| compound | space group | system | method | result | expt. |
|---|---|---|---|---|---|
| trechmannite (AgAsS2) | - | +1% biaxial strain in the (0001) plane | GGA-PBEsol | cell length a 13.88 Å; c 8.859 Å; density 4.994 g cm⁻³; average nearest-neighbor distance ⟨d_NN⟩ 2.339 Å; shortest Ag–X distance (X in the first shell) 2.541 Å; longest Ag bond length in the first coordination shell 2.711 Å | unstrained AgAsS2 (trechmannite, R-3): a = 13.98, c = 9.12 Å (single crystal), density = 4.7 g/cm³ |
| O8Si3Sn | #115 | at 6 GPa | GGA-PBE | cell length a 5.347 Å; c 7.943 Å; density 2.420 g cm⁻³; average nearest-neighbor distance ⟨d_NN⟩ 1.618 Å; mean Sn-site bond distance (CN = 4) 1.883 Å | - |
| GeSb2Se4 | #119 | at 1.5 GPa | GGA-PBEsol | cell length a 5.607 Å; c 11.04 Å; density 6.050 g cm⁻³; average nearest-neighbor distance ⟨d_NN⟩ 2.765 Å; shortest Ge–X distance (X in the first shell) 2.714 Å; longest Ge bond length in the first coordination shell 2.805 Å | - |
| NbP (niobium phosphide) | #109 | - | GGA-PBEsol | cell length a 3.319 Å; c 11.29 Å; density 6.617 g cm⁻³; average nearest-neighbor distance ⟨d_NN⟩ 2.517 Å; minimum pair distance r_min around Nb sites 2.517 Å | a = 3.334, c = 11.378 Å (β, NbAs type), density = 6.5 g/cm³ (tetragonal, 298 K) |